Simulation summary

Q: What does r2SCAN meta-GGA give for a (111)-oriented surface of Sm2Li2Si3 (Cmcm)?
A: The electron work function is 2.96 eV.

Task: estimate the r2SCAN meta-GGA result for a (10-10)-oriented surface of FeZr6Te2 (P-62m).
Answer: electron work function 3.50 eV

Q: What does r2SCAN meta-GGA give for a (411)-oriented surface of D8m pentamolybdenum trisilicide?
A: The electron work function is 4.35 eV.

Task: estimate the r2SCAN meta-GGA result for the (11-20) surface of ThCo2Ga3 (P6/mmm).
Answer: electron work function 4.12 eV